Within DFT-r2SCAN, trinickel boride (Ni3B) (Pnma) is found to have a d_max from B to its first coordination shell of 2.274 Å.
B3Sb2As (Imm2) ((001) plane strained biaxially by -0.75%) was studied in DFT-PBEsol, where its d_max from B to its first coordination shell equals 2.265 Å and its (001) out-of-plane strain equals 0.457 %.
GaB2As3 (Imm2) ((001) plane strained biaxially by +0.5%) was studied in DFT-PBE, where its d_max from B to its first coordination shell equals 2.156 Å and its (001) out-of-plane strain equals -0.303 %.
MnCoB2 (Pmn21) (+1.2% strain applied along the [001] axis) was studied in DFT-PBE, where its d_max from B to its first coordination shell equals 1.820 Å and its mean transverse strain ε_trans equals -0.351 %.